alpha-ZnP2 (space group P43212), -1.5% uniaxial strain along [001]; PET-OMat-S (machine-learned potential); ΔE vs. the undeformed cell: 1.329 meV/atom; uniaxial stress (+ tensile, − compressive): -1.413 GPa